At the PBEsol level, the band of the symmetric C-H stretch of CH2 bonded to C and Si (one mode per cell) at the reacting site after the step O-H* + Si(nPr)(OMe)3 → O-Si(nPr)(OMe)2* + MeOH on hydroxylated α-cristobalite SiO$_{2}$(101) (single silanols, 4.9 OH/nm²) (1.6 nm² cell) (remark: the product may have lower forms) shows an average length of the bonds undergoing the stretching vibration of 1.108 Å.
At the LAK with a full core hole on r2SCAN geometries level, an O atom (neighbours Zn at 1.91 Å (which has 4 O), Zn at 1.97 Å (4 O), In at 2.08 Å (5 O), In at 2.56 Å (6 O)) in amorphous InGaZnO4 (cooled at 3 K/ps) (defect-free, quenched sample 2, 1 eV broadening, energy scale calibrated to ZnO's measured peak) (remark: such values missed their lab check; a learned potential made the glass) shows an onset energy of the oxygen K-edge NEXAFS spectrum at the 0.25 Mb level of 531.30 eV, a centre of gravity of the oxygen K-edge X-ray absorption spectrum over 528–548 eV of 538.64 eV, a position of the 1st of 3 absorption peaks at the O K edge of 533.1 eV, an O K-edge XAS peak position (peak 2 of 3) of 538.3 eV and an oxygen K-edge NEXAFS peak position (3rd peak out of 3) of 541.6 eV.
According to RPBE//r2SCAN+rVV10, the etch step *Sr + *OH + HF(g) + NH3(g) → *Sr-F + H2O(g) + NH3(g) (HF turning OH into H2O, with NH3 as the proton's relay, with its F going to Sr) on hydroxylated tetragonal SrTiO3(001), SrO-ended, with 3.3 OH that bridge two Sr and 3.3 lattice OH per nm² (1.21 nm² cell) (remark: not checked against measurements; a barrierless path may exist; a higher saddle may lie on the way; the saddle covers only a later part of the step; the saddle may be that of another motion; the surface is metastable, as it has a lower form) has an E$_{TS}$ − E$_{IS}$ of -0.06 eV, a transition state energy with respect to the separated reactants of -0.95 eV and an overall activation energy with desorption included, taken as the largest climb from any state to a later one of 0.54 eV.
According to PBEsol on HSE06 geometries, F$_{As}$ in GaAs (charge +1, spin 1/2, about Cs symmetry, nucleus: As with 4 Ga at 2.45 Å, 6.19 Å from the atom with the most spin, mean of 2 alike) (remark: this charge is never the stable one; the isotropic part lacks core polarization; in a test radical the isotropic part was over 25% off the all-electron value) has an isotropic hyperfine coupling to arsenic-75 of 40.4 MHz and a ⁷⁵As anisotropic hyperfine constant b (A∥ = a + 2b) of 5.68 MHz.
According to transition-state theory on HSE06-D3(BJ)//r2SCAN+rVV10, the reaction H* + H* → H2(g) (recombinative desorption) at two neighbouring atoms of a step's edge (Si-H and Si-H) on Si(001)-(2×1):H with non-rebonded SB steps (4.73 nm² cell) (remark: r2SCAN+rVV10 missed its lab check on barriers; a spin crossing wasn't calculated) has a log k (base 10, s⁻¹), 400 °C of -3.6, a log k (base 10, s⁻¹), 600 °C of 0.5, a log k (base 10, s⁻¹), 800 °C of 3.0 and a log k (base 10, s⁻¹), 1000 °C of 4.8.
According to LAK on r2SCAN geometries, Al-doped 3C-SiC (F-43m) with 3.12% of the C sites substituted (1.5×10²¹ cm⁻³) (periodic array of neutral dopants, at the undoped r2SCAN lattice, no spin-orbit coupling) (remark: not checked against measurements) has a band velocity relative to the undoped band's (corrected for the array's band folding, valence band, at the level that one hole per dopant would reach) of 0.93, a spectral weight retained by the unfolded valence band at the level one hole per dopant would reach of 66 %, a share of the band on Al (valence band, at the level that one hole per dopant would reach) of 0.7 % and a share of the band on the replaced atom before doping (valence band, at the level that one hole per dopant would reach) of 2.3 %.
At the r2SCAN-D4/SMD//B3LYP-D4 level, the aqueous cleavage of the Si-Si bond of SiH2(OH)-Si(SiH3)3 (a cluster model of silicon) by HF (3 further explicit waters, etchant at 1 mol/L, associative path) (remark: this method missed its lab check; in ωB97M-V/SMD it lies below a neighboring minimum, so is no barrier from that side; the vibrations don't confirm a saddle) shows a G(TS2) − G(separated reactants) for the Si–Si bond-breaking step at 25 °C of 50.5 kJ mol⁻¹.
According to rev-vdW-DF2, Cp adsorbed on Rh(111) precovered with 7.9 CO per nm² (1.01 nm² cell) (remark: this method missed its lab check on clean surfaces) has an E$_{f}$ (vs. CH$_{4}$(g), H$_{2}$(g)) of 3.95 eV and an E$_{ads}$ − E$_{ads}$(clean surface), positive if weaker of 0.35 eV.